At the DFT-r2SCAN level, O on As's site next to interstitial H in zinc-blende GaAs in F-43m (charge 0, C3v symmetry, atom: the defect's O, with 3 Ga and 1 H as neighbours) (remark: the cell may be too small) shows a largest principal self-force constant with all other atoms frozen of 9.57 eV/Å², a second-largest eigenvalue of the single-atom Hessian (all other atoms frozen) of 9.55 eV/Å² and a minimum principal value of the onsite force-constant tensor Φii (all other atoms clamped) of 4.60 eV/Å².
At the DFT-r2SCAN level, cleavage along the (11-20) plane of hexagonal TiB2 (titanium diboride) in #191 (AlB2-type structure) (remark: this method missed its lab check; leaves out plastic flow and lattice trapping) shows a minimum Griffith mode-I fracture toughness over crack-front directions of 2.29 MPa m^0.5 and a Griffith K_Ic for the toughest crack-front direction of 2.38 MPa m^0.5.